LDA on r2SCAN+rVV10 geometries predicts that FE BaTiO3 (tetragonal, P4mm, (001) orientation) contacted on both sides by VN(001) electrodes shorted together (16 cation planes thick, ending in TiO2 below and BaO above, rock-salt VN strained to fit the film, abrupt single-domain model, at the bottom electrode) (remark: the same calculation in r2SCAN+rVV10 missed its lab check; carriers spilled into the film in r2SCAN+rVV10, so barriers and fields reflect a pinned band edge, not the interface; includes any change in the interface's bonding) has a switching-induced shift of the electron injection barrier (P away from minus toward the electrode) of -0.07 eV.

PBEsol on r2SCAN+rVV10 geometries gives a shorted capacitor of wurtzite Al0.67Sc0.33N (0001) between Pt(111) electrodes (8 cation planes thick, ordered alloy with zigzag chains of the rarer cation, fcc Pt strained to fit the film, abrupt single-domain model, with Ti in place of the metal of the electrode's first plane at its top interface, at the bottom electrode) (remark: the same calculation in r2SCAN+rVV10 missed its lab check; an electrode reconstructed; includes any change in the interface's bonding) a switching-induced shift of the electron injection barrier (P away from minus toward the electrode) of -0.55 eV.

TASK on r2SCAN+rVV10 geometries gives an orthorhombic (Pca2_1) Hf0.5Zr0.5O2(001) ferroelectric capacitor with Ti-terminated TiN(111) electrodes at zero bias (8 cation planes thick, ordered alloy, rock-salt TiN strained to fit the film, abrupt single-domain model, polarization counted from cubic fluorite, with W in place of the metal of the electrode's first plane at its top interface, at the top electrode) (remark: the same calculation in r2SCAN+rVV10 missed its lab check; includes any change in the interface's bonding) a switching-induced shift of the electron injection barrier (P away from minus toward the electrode) of -0.31 eV.

r2SCAN+rVV10 gives a shorted capacitor of tetragonal (P4mm) BaTiO3 (001) between Ru(0001) electrodes (11 cation planes thick, ending in TiO2, hcp Ru strained to fit the film, abrupt single-domain model) (remark: this method missed its lab check; carriers spilled into the film in r2SCAN+rVV10, so barriers and fields reflect a pinned band edge, not the interface; includes any change in the interface's bonding) a switching-induced shift of the electron injection barrier (P away from minus toward the electrode) of 0.32 eV and an effective interfacial screening length of 0.088 angstrom.